- hydroxylated SnO2(rutile)(110), 4.7 nm⁻² terminal / 4.7 nm⁻² bridging OH, with 7.0 nm⁻² OH → Br, 1.29 nm² surface cell: HSE06//r2SCAN+rVV10 (remark: sensitive to the slab's thickness) shift of the vacuum level from the unmodified surface, relative to the potential deep in the slab 0.74 eV
- O vacancy in amorphous In–Sn–Zn–O with a cation ratio In:Sn:Zn of 1:1:1, EF − E_CBM = 0, Δμ = 0 with respect to ½O2: r2SCAN meta-GGA (remark: a learned potential made the glass; not checked against measurements) standard deviation of the formation energy over sites, charge state +2 0.79 eV
- monoclinic HfO2(-111) hydroxylated to 2.3 bridged and 2.3 terminal OH groups/nm², N atom (in C12H30N4W; bonded to C and W) of reacted W(NtBu)2(NMe2)2 (turned into C12H31N4OW (with OH from the slab, on Hf and O)), areal coverage of 0.57 per square nanometer: PBEsol ΔSCF on r2SCAN+rVV10 geometries (remark: not checked against measurements; other products may be lower) core-level N 1s binding-energy shift (relative to N bonded to C and W in gaseous W(NtBu)2(NMe2)2) 0.36 eV
- ZrCp2Cl2 adsorbed on Al-terminated D023-ZrAl3(110): rev-vdW-DF2 d_min(Cl–Al), adsorbate Cl to surface Al 2.45 angstrom, maximum Zr–C bond distance in the adsorbate 2.54 angstrom, longest carbon-carbon bond length in the adsorbate 1.43 angstrom, maximum Zr–Cl bond distance in the adsorbate 2.54 angstrom
- amorphous In-Ga-Zn-O (In:Ga:Zn = 5:1:3), O atom (neighbours Zn at 1.93 Å (which has 4 O), In at 2.15 Å (6 O), In at 2.17 Å (5 O), In at 2.22 Å (5 O)), non-defective cell, melt-quench realization 2, spectrum broadened by 1 eV, photon energies calibrated using the experimental ZnO peak: r2SCAN with a full core hole (remark: not checked against measurements; a learned potential made the glass) absolute height of the 1st of 4 peaks in the oxygen K-edge absorption spectrum 0.80 Mb, maximum cross-section σ_max of O K-edge absorption peak 2 of 4 0.80 Mb, absolute height of the 3rd of 4 oxygen K-edge absorption peaks 0.83 Mb, O K-edge absorption cross section at the 4th of 4 peaks 0.92 Mb
- substrate-free alpha-Al2O3 film (R-3c corundum) with (10-10) orientation and 8 layers of cations, Miller indices w.r.t. a = 4.8, b = 4.8, c = 13.0 Å, 2 by 1 supercell, clean, 1 V_O and 2 Mg_Al per 123 Å², dopants in the outermost cation plane: r2SCAN+rVV10 (remark: not checked against measurements) dopant-induced mean bond-vector change of cation layer 1 (layers counted from the face near the dopants) 0.35 angstrom, dopant-induced mean bond-vector change of cation layer 2 (layers counted from the face near the dopants) 0.09 angstrom, dopant-induced mean bond-vector change of cation layer 3 (layers counted from the face near the dopants) 0.06 angstrom, dopant-induced mean bond-vector change of cation layer 4 (layers counted from the face near the dopants) 0.03 angstrom, dopant-induced mean bond-vector change of cation layer 5 (layers counted from the face near the dopants) 0.01 angstrom, dopant-induced mean bond-vector change of cation layer 6 (layers counted from the face near the dopants) 0.01 angstrom
- H atom in an interstitial position near the boundary between monoclinic ZrO2(001) and amorphous SiO2, 1.5 Å deep in the amorphous SiO2 measured from interface #1, number of bonds: 1 to O for charge +1 e, 1 to Si for charge -1 e: HISS (remark: one site in one model; a metastable level in HSE06; includes a wider rearrangement of the stack; the H stays a proton, with its electrons on the stack's own atoms; the same calculation in HSE06 missed its lab check) height of the 0/-1 charge-state transition level above the valence band maximum of monoclinic ZrO2 3.97 eV
- CaMgSi2O6 with an amorphous structure, reaction Ca-O + H2 → Ca-H + H-O of one molecule with one Ca-O bond, at one 2.24 Å bond picked for a low transition state, with the attacked Ca bonded to 5 O, and the leaving O to 1 Si, 1 Mg and 1 Ca at angles of 99° and 107° to the bond: r2SCAN+rVV10 (remark: this method missed its lab check on reaction energies; a learned potential made the glass; other bonds change too; the search is unsure in glasses with a metal; the attacked bond doesn't fully break) reaction energy relative to the gas-phase molecule and the pristine glass (negative = exothermic) 0.77 eV
- amorphous InGaO_x (In/Ga = 1/5), Ga atom (bonded to 4 O at 1.83 to 1.92 Å), non-defective cell, melt-quench realization 4: HSE06 on r2SCAN geometries (remark: such values missed their lab check; a learned potential made the glass) ⁷¹Ga quadrupole coupling C_Q (eQV_zz/h) 27.9 MHz
- corundum (Al2O3), Hg dopant on an Al site, charge +1, spin 1, about C3 symmetry, nucleus: Al with 6 O at 1.84 to 1.98 Å, 3.27 Å from the atom with the most spin, mean of 3 alike: PBEsol on HSE06 geometries (remark: the isotropic part lacks core polarization) ²⁷Al isotropic hyperfine coupling constant -2.71 MHz, b(²⁷Al) = (A∥ − A_iso)/2 0.34 MHz
- reconstruction of the clean β-phase Si3N4 (0001) face, decorated with 12.0 chlorine adatoms per nm², reaction Cl(g) → Cl(surface), 1.50 nm² surface cell: r2SCAN+rVV10 (remark: not checked against measurements; a rebuilt layer, which a real surface needn't reach; its edge-sharing tetrahedra may be unusually reactive) coverage-averaged reaction energy, 0 → this coverage -2.88 eV
- adlayer of Me-amd on Al/Cu-terminated θ-CuAl2(101), 1.41 nm² cell, Me-amd: N,N'-dimethylacetamidinate: r2SCAN+rVV10//rev-vdW-DF2 (remark: not checked against measurements; the surface itself rearranges; may be far too high, as forms that rebuild the surface were set aside) mean formation energy per adsorbate at 5.0 per nm², referenced to CH4(g), NH3(g) and H2(g) 4.81 eV